Simulation summary

K3Pr(PO4)2 (P2_1/m) was studied in hybrid DFT (HSE06) (remark: 4f levels left out), where its computed band-gap energy equals 6.64 eV.

Within hybrid DFT (HSE06), Li3Gd(BO3)2 (P21/c) is found to have a computed band-gap energy of 6.82 eV.

SrMg8Zn4 (I4/mmm) was studied in DFT (r2SCAN), where its computed band-gap energy equals 0.00 eV.

NiGa2Cl8 (C2/c) was studied in r²SCAN+U+rVV10, where its computed band-gap energy equals 3.30 eV.

Within DFT (r2SCAN), HfMoAl (Pnma) is found to have a computed band-gap energy of 0.00 eV.

NiIn2Se4 (P1) was studied in hybrid DFT (HSE06), where its computed band-gap energy equals 1.69 eV.

Lu3TaO7 (P-1) was studied in hybrid DFT (HSE06), where its computed band-gap energy equals 5.09 eV.

Within DFT (r2SCAN), Ce5ThP6 (C2/m) is found to have a computed band-gap energy of 0.00 eV.

C10H18Cl2CoN6 (P-1) was studied in hybrid DFT (HSE06), where its computed band-gap energy equals 3.92 eV.

K4U3MoO12 (I4/mmm) was studied in hybrid DFT (HSE06), where its computed band-gap energy equals 1.72 eV.

Rb6OSI2 (Fm-3m) was studied in r²SCAN+rVV10, where its computed band-gap energy equals 1.22 eV.

Cs2LiWF6 (Pmmn) was studied in r²SCAN+U, where its computed band-gap energy equals 4.00 eV.